Computed values

| Crystal | Symmetry | System | Method | Remark | Highest-frequency Γ mode without LO–TO splitting [cm^-1] |
|---|---|---|---|---|---|
| PtRb₂Se₂ | Immm | (100) biaxial strain, ε = +1.2% | HSE06 | without LO-TO splitting | 219 |
| YScCu2 | P4/mmm | - | PBEsol | without LO-TO splitting | 219 |